{"compound": "reaction Ti(CH3CH(CH3)O)4* + H* → Ti(CH3CH(CH3)O)3* + CH3CH(CH3)OH* on Si-terminated C54-TiSi2(111) precovered with 13.2 H per nm²", "system": "surface cell area 1.82 nm²", "method": "rev-vdW-DF2", "remark": "the layer has a lower arrangement that the search missed; the surface itself rearranges; the layer rearranges into a higher form than its reference, and a lower one may exist; the search may have missed a lower arrangement of the layer; may include a further rebuilding of the surface; the barrier may be too low, as DFT didn't follow the whole path", "Ti-O bond length in the transition state (breaking bond) [angstrom]": 3.59, "length of the forming O-H bond in the transition state [angstrom]": 1.34, "magnitude of the imaginary frequency at the transition state in the rigid-slab approximation [cm^-1]": 1369, "Q_ads^TS (Bader, net) [e]": -0.55, "zero-point energy correction to the forward activation energy [eV]": -0.09}